| Compound | Symmetry | System | Method | Remark | Result |
|---|---|---|---|---|---|
| SrCaO2 | Pnma | - | r²SCAN | - | V/N 16 Å^3/atom |
| Ti5VC3N3 | P3m1, #156 | - | PET-MAD-S 1.6 (machine-learned potential) | - | second-order elastic constant C44 197.5 GPa; ν_VRH 0.233; isotropic aggregate VP 9.777 km/s; transverse sound velocity vt of the polycrystalline aggregate 5.772 km/s; elastic Debye temperature θD 893.4 K |
| HfTiN2S | I4mm | -0.5% biaxial strain in the (001) plane | PET-OMAD-S (machine-learned potential) | without LO-TO splitting | highest phonon wavenumber at q = 0 (without LO–TO splitting) 668 cm^-1 |
| Pd3In | Pmm2, #25 | - | PET-OMAD-S (machine-learned potential) | without LO-TO splitting | highest phonon wavenumber at q = 0 (without LO–TO splitting) 209 cm^-1 |
| CaYAu2Ga4 | Amm2 | - | r²SCAN+SOC | - | ΔHf -0.7 eV/atom |
| Sc2InN3 | Cmcm, #63 | - | GGA-PBEsol | without LO-TO splitting | highest phonon wavenumber at q = 0 (without LO–TO splitting) 573 cm^-1 |
| Ta3Cr | Immm, #71 | using the V3Cr cell parameters | MS-PBEl | - | average DOS within approximately ±0.2 eV of the Fermi level 0.694 states/eV per atom; ⟨vF⟩ 5.741 10⁵ m/s |
| Mg3Cu2 | P-3m1, #164 | - | PET-MAD-S 1.6 (machine-learned potential) | without LO-TO splitting | highest phonon wavenumber at q = 0 (without LO–TO splitting) 292 cm^-1 |
| SnSi3 | R-3m, #166 | - | GFN1-xTB (tight binding) | - | lowest optical-branch frequency at the BZ center (negative for an imaginary mode) 41.06 cm^-1 |
| Be2Br3I | Cm | on the lattice of Be2Cl3I | CAM-B3LYP | - | computed electronic band gap 8.8 eV |
| Ag3Ga | Pm-3m, #221 | - | PBEsol+SOC | - | ΔHf 0.0 eV/atom |
| HfCuGa5 | P4/mmm, #123 | - | r²SCAN+rVV10 | - | V/N 16 Å^3/atom |
| Hf3S4Se2 | P3m1, #156 | - | rev-vdW-DF2 | - | mh* (harmonic average over directions) 0.320 mₑ |
| TiRuAl2 | F-43m, #216 | at 12 GPa | B1WC | - | V/N 13 Å^3/atom |
| B2 CoSi | - | - | r²SCAN | - | computed electronic band gap 0.0 eV |
| MgZnSe2 | P-4m2, #115 | at 2 GPa | HSE03 | - | V/N 24 Å^3/atom |
| AuIn2SbTe2 | I-4m2, #119 | - | PET-OMAD-S (machine-learned potential) | - | second-order elastic constant C44 11.19 GPa; ν_VRH 0.388; isotropic aggregate VP 3.017 km/s; transverse sound velocity vt of the polycrystalline aggregate 1.289 km/s; elastic Debye temperature θD 134.7 K |
| Zr2S3Te | P3m1, #156 | - | rVV10 | - | average DOS within approximately ±0.2 eV of the Fermi level 0.268 states/eV per atom; arithmetic mean of the Voigt and Reuss shear moduli 20.68 GPa; modulus of elasticity (Hill average) 51.87 GPa; second-order elastic constant C11 104.1 GPa; second-order elastic constant C12 24.04 GPa; second-order elastic constant C13 12.49 GPa |
| TiNbGe4 | F222, #22 | - | GGA-PBEsol | - | lowest optical-branch frequency at the BZ center (negative for an imaginary mode) 95.96 cm^-1; λep 0.350; 300 K electron mean free path 10.42 nm |
| Li3ReO4 | I-42m, #121 | at 10 GPa | HSE | - | computed electronic band gap 1.8 eV |
| Cs2VI3F | Immm, #71 | +3% [010] uniaxial strain | MS1 | - | largest local magnetic moment (spin contribution) 2.694 Bohr magnetons |
| Ti3Ru4Cu | Pmmm, #47 | - | r²SCAN | - | V/N 14 Å^3/atom |
| Tl2Ag2SeTe | P-6m2, #187 | - | GGA-PBEsol | - | ΔHf -0.2 eV/atom |
| cubic Tl2SiF6 | Fm-3m, #225 | - | HSE | - | computed electronic band gap 6.3 eV |